Simulation summary

We ran r2SCAN on a Ta-for-vanadium substitution (Ta_V) in Rb2VAs2 [Ibam, #72] (on 1 of 6 sublattice sites) and found that its substitution energy is 0.1 eV.
We ran PBEsol on Zn substituting for Sn in hexagonal Mn3Sn [P63/mmc] (1 in 6) and found that its substitution energy is 0.7 eV.
We ran HSE06 on an Al-for-Sn substitution (Al_Sn) in Pd2AuSnSb [P3m1, #156] (on 1 of 6 sublattice sites) and found that its substitution energy is -0.9 eV.
When Pt substituting for Pd (site 3 of 3) in HfPd3Te7Se [P3m1] (1 in 9) is calculated with rVV10, the substitution energy is -0.2 eV.
When a Ga-for-Zn substitution (Ga_Zn) in Ba3Zn2P4 [C2/m, #12] (on 1 of 8 sublattice sites) is calculated with r²SCAN+D3(BJ) (remark: doubtful: it includes the strain energy of another functional's geometry), the substitution energy is 0.3 eV.
When a Sr-for-La substitution (Sr_La) in Ca2LaAl9 [R-3m, #166] (on 1 of 4 sublattice sites) is calculated with MACE-MPA-0 (machine-learned potential), the substitution energy is 0.8 eV.
When a Cu-for-Mn substitution (Cu_Mn) in Cu2Sb-type manganese aluminum germanide (on 1 of 8 sublattice sites) is calculated with optB86b-vdW (remark: doubtful: it includes the strain energy of another functional's geometry), the substitution energy is 0.6 eV.
We ran vdW-DF2 on a Fe-for-Co substitution (Fe_Co) in MnCoSn4 [C2/m, #12] (on 1 of 4 sublattice sites) (remark: doubtful: it includes the strain energy of another functional's geometry) and found that its substitution energy is 0.1 eV.
When a Hg-for-In substitution (Hg_In) in YScInAl [P4mm, #99] (on 1 of 8 sublattice sites) is calculated with optPBE-vdW (remark: doubtful: it includes the strain energy of another functional's geometry), the substitution energy is 0.0 eV.
We ran mBEEF on a K-for-La substitution (K_La) (next to 3 As and 3 Se) in La8As4PSe3 [R-3m, #166] (on 1 of 16 sublattice sites) (remark: doubtful: it includes the strain energy of another functional's geometry) and found that its substitution energy is 1.5 eV.
We ran BEEF-vdW on a Fe-for-Co substitution (Fe_Co) in CoIrF6 [R-3, #148] (on 1 of 4 sublattice sites) (remark: doubtful: it includes the strain energy of another functional's geometry) and found that its substitution energy is -1.2 eV.
We ran PBEsol on a Ni-for-Pt substitution (Ni_Pt) (4-fold site) in Y2Pt3ZnGa4 [C222, #21] (on 1 of 9 sublattice sites) and found that its substitution energy is 0.9 eV.
When a Na-for-Hf substitution (Na_Hf) (6-fold site) in Hf3Si2 [P4/mbm, #127] (on 1 of 18 sublattice sites) is calculated with PBEsol, the substitution energy is 3.4 eV.
We ran r2SCAN on an Al-for-Zn substitution (Al_Zn) in Au3Ag2Zn2 [C2/m, #12] (on 1 of 8 sublattice sites) and found that its substitution energy is -0.2 eV.
We ran vdW-DF-cx on Mn substituting for Fe in NaLa2FeO6 [R-3] (1 in 4) (remark: doubtful: it includes the strain energy of another functional's geometry) and found that its substitution energy is -0.7 eV.
When Zr substituting for Mo in MoO3-II [P21/m] (1 in 8) is calculated with r²SCAN+rVV10, the substitution energy is 0.3 eV.
When an In-for-Zn substitution (In_Zn) in CuZnGaSe3 [Cm, #8] (on 1 of 6 sublattice sites) is calculated with PET-OMat-S (machine-learned potential), the substitution energy is 0.8 eV.
When a Rh-for-W substitution (Rh_W) in δ-tungsten mononitride [P-6m2, #187] (on 1 of 18 sublattice sites) is calculated with PBEsol, the substitution energy is 0.0 eV.
When an Au-for-Ge substitution (Au_Ge) in GeBi2Te4 [R-3m, #166] (on 1 of 4 sublattice sites) is calculated with revTPSS (remark: doubtful: it includes the strain energy of another functional's geometry), the substitution energy is 1.0 eV.
When Sc substituting for Pt in PtN2 [Pa-3] (1 in 8) is calculated with SCAN (remark: doubtful: it includes the strain energy of another functional's geometry), the substitution energy is -2.2 eV.
When a S-for-B substitution (S_B) in Mn5B2Ge [Fmmm, #69] (on 1 of 8 sublattice sites) is calculated with PBEsol, the substitution energy is 1.1 eV.
When a C-for-N substitution (C_N) (site 2 of 4) in ordered Sc0.625Al0.375N [P2/m, #10] (on 1 of 16 sublattice sites) is calculated with r²SCAN+D3(BJ)-ATM, the substitution energy is 4.4 eV.
When a vanadium-for-Mo substitution (next to 4 Nb and 4 W) in Nb3W2Mo4 [P-3m1, #164] (on 1 of 16 sublattice sites) is calculated with r2SCAN, the substitution energy is 0.1 eV.
When a Cd-for-Ag substitution (Cd_Ag) in AgCuAsO4 [I-4, #82] (on 1 of 4 sublattice sites) is calculated with AM05 (remark: doubtful: it includes the strain energy of another functional's geometry), the substitution energy is -1.9 eV.